Simulation summary

optB88-vdW//rev-vdW-DF2 gives the step in which adsorbed CHC(O)CHCC and adsorbed O react to give adsorbed CCCHC(C)O and adsorbed OH on Rh(100) (remark: not checked against measurements) a reaction energy at infinite separation of the adsorbed species of 0.01 eV.